Compound  Space group  Case  Method  Theoretical smallest direct gap [eV]  observed
(0001) lonsdaleite Si surface  -  12.6 Å film, hydrogen-capped  HSE06@PBE  2.025  bulk Si (Fd-3m): smallest direct gap 3.4 eV (298 K, at Γ)
(11-20) trigonal CdMgSSe surface  P3m1  6.2 Å film  PBE0@PBE  3.883  -